a freestanding (100)-oriented HfO₂ thin film 6 cation layers thick, cut from the ferroelectric orthorhombic Pca2_1 phase (polar c axis, 2 NH substituting for O per face in a 25 Å² surface cell) was studied in one-shot HSE06 on r2SCAN+rVV10 orbitals and geometries (remark: not checked against measurements; sensitive to the arrangement of H; the k-mesh can miss a band edge), where its E_ea relative to the bulk conduction-band edge (mean of both sides) equals 0.42 eV.